When Tb$_{8}$FeAl$_{3}$ [P6$_{3}$mc, no. 186] is calculated with PBE (remark: 4f levels left out), the calculated k-mesh bandgap (can be wider than the actual bandgap, values under 0.1 eV given as 0) is 0.00 eV. We ran PBE+U on AgTl$_{2}$CoF$_{6}$ [C2/m, no. 12] and found that its calculated k-mesh bandgap (can be wider than the actual bandgap, values under 0.1 eV given as 0) is 0.00 eV. When Nb$_{7}$Ni$_{6}$B$_{8}$ [P6/m, no. 175] is calculated with PBE, the calculated k-mesh bandgap (can be wider than the actual bandgap, values under 0.1 eV given as 0) is 0.00 eV. When Li2NiOF2 [P4/nmm] is calculated with r2SCAN, the calculated k-mesh bandgap (can be wider than the actual bandgap, values under 0.1 eV given as 0) is 2.40 eV.